Calculated properties

r²SCAN predicts that the (010) Y6MgFe2 surface (Immm) has a work function of 2.88 eV.